DFT results

Compound & Space group & Functional & Hole mass (harmonic mean over directions) [m_e] \\
\hline
Ba$_4$Sb$_2$S & I4/mmm & AK13 & 1.200 \\